When InBa₂Ge in P2₁/m is calculated with r²SCAN, the number of electrons in occupied 4s states per Ge atom is 1.6, the VBM-referenced center of mass of the occupied Ge 4s partial DOS is -7.57 eV, the number of electrons in occupied 4p states per Ge atom is 3.7 and the VBM-referenced center of mass of the occupied Ge 4p partial DOS is -1.32 eV. We ran r²SCAN on AlY₃ in P6₃/mmc and found that its magnetic polarization J is 0.15 T and its spin polarisation at the Fermi level is 33 %. We ran r²SCAN on CuRh₂Y₂ in C2/c and found that its CIE 1976 lightness is 78, its a* is 0.00, its b* is 1 and its chroma in the CIE L*a*b* colour space is 1. When GdSeCl in Pmmn is calculated with r²SCAN+rVV10, the Néel transition temperature is 4.4 K, the mean-field critical temperature is 11 K, the asymptotic Curie temperature is -22 K, the magnon energy bandwidth is 1.2 meV and the fastest spin-wave speed is 0.70 km s⁻¹. We ran r²SCAN+rVV10 on NpU₂Cs₃Se₆ in C2/m and found that its DOS at E_F is 0.093 per eV per atom. When Pd6Ag5Al in Cmmm is calculated with r²SCAN, the minimum Pd–Al interatomic distance is 2.58 Å and the minimum Pd–Ag interatomic distance is 2.66 Å. When CoCaSi₂ in Cmcm is calculated with r²SCAN, the number of electrons in occupied 3d states per Co atom is 8.1, the band center ε_3d − E_F of occupied Co states is -2.05 eV, the number of electrons in occupied 3p states per Si atom is 3.2 and the band center ε_3p − E_F of occupied Si states is -3.77 eV. We ran r²SCAN on Mn2CoB2 in P4/mbm and found that its total magnetic moment per atom is 1.39 μB/atom.